Calculated properties

We ran PBE0-D3(BJ)/SMD//B3LYP-D4 on the aqueous oxidation of the Si-Sb bond of SiH2(OH)-SbH2 (a cluster model of antimony-doped silicon) by ClO⁻ (3 further explicit waters, etchant at 1 mol/L, one-step oxidation) (remark: this method missed its lab check) and found that its G_rel of the reactant complex (RC) at 25 °C, with the infinitely separated reactants set to zero is 16.4 kJ/mol, its Gibbs energy of the transition state relative to the separated reactants (Si-O forms, Sb-O forms, Si-Sb breaks and O-Cl breaks, 25 °C) is 43.0 kJ/mol and its ΔGPC relative to isolated reactants (T = 25 °C) is -369.9 kJ/mol.
When the titanium silicate model compound Si(OH)3-OTi(OH)3 undergoing Si–O cleavage by HF2⁻ in aqueous medium (3 further explicit waters, etchant at 1 mol/L, associative path) is calculated with ωB97M-V/C-PCM//B3LYP-D4 (remark: this method missed its lab check; includes the metal's uptake of water; the metal may hold too few waters; forms with a further bridge, which can be much lower, were left out), the G_rel of the reactant complex (RC) at 25 °C, with the infinitely separated reactants set to zero is -16.3 kJ/mol, the ΔG of TS1 for Si-F bond formation at 25 °C with respect to the separate reactants is 19.1 kJ/mol, the G_rel of the intermediate (adduct, 25 °C, separated reactants as reference) is -10.9 kJ/mol, the ΔG of TS2 vs. separated reactants (Si–O cleavage, 25 °C) is 16.1 kJ/mol and the ΔGPC relative to isolated reactants (T = 25 °C) is -1.7 kJ/mol.